rhombohedral NiFeO3 [R-3, #148] | r2SCAN | maximum local moment m_max 3.22 μB | net magnetization 0.49 T | abs(P(EF)) 100 % | magnetic energy difference ΔE = E_other − EFM (lowest-energy other order) -178 meV per magnetic atom
NiSn(BO3)2 [R-3], temperature: 300 | Boltzmann equation in r²SCAN+U | r2SCAN+U BTE mode-averaged phonon linewidth normalized by frequency at room temperature 0.90 % | κC/(κP + κC) at room temperature (r2SCAN+U phonon BTE) 1.00 %
tetragonal HfO2 [P42/nmc, #137] | r²SCAN, without spin-orbit coupling, over all directions | me* 0.96 m₀
cubic diamond (C) | HSE06 | calculated band gap 5.30 eV; vs lab value: band gap = 5.47 eV (diamond II)
Mg2Zn2N2IBr [Pbca] | HSE06 | calculated band gap 3.48 eV
rhombohedral SnSb2Te4 [R-3m, #166], temperature: 600, bands: hse06, carriers: holes, doping: 19 | phonons at Γ and the response to a field (r²SCAN+rVV10) | static relative permittivity supplied to AMSET 284.8 | effective polar-optical-phonon (POP) energy 17 meV
hexagonal Rb4Cu6O5 [P-62c, #190], temperature: 300 | Boltzmann equation in r²SCAN+U | lattice thermal conductivity along the least conductive direction at room temperature (BTE, r2SCAN+U) 0.37 W/m-K | mean fractional phonon linewidth ⟨Γ/ω⟩ at room temperature from r²SCAN+U 6.5 % | off-diagonal share of the phonon thermal conductivity at room temperature (Hubbard-corrected r2SCAN) 47 %
Cu2InGaO4 [P-3m1] | HSE06 | magnetization M 0.00 μB/atom
rhombohedral Cs6Si43H6 [R32, #155], wavelength: 193 | HSE06 with independent particles, at long wavelengths | long-wavelength refractive index (HSE06-IPA) 3.36 | static birefringence Δn (HSE06, IPA) 0.052
tetragonal Pb8MnTi7O24 [P4mm, #99] | r2SCAN (remark: the magnetic order is undecided) | magnetization M 0.07 μB/atom
triclinic La4Sc3AlO12 [P-1, #2] | HSE06 | calculated band gap 5.90 eV
tetragonal V2Mn5Co2Al3 [I4mm, #107], (116) slab | r2SCAN | specific surface energy 2.17 J/m2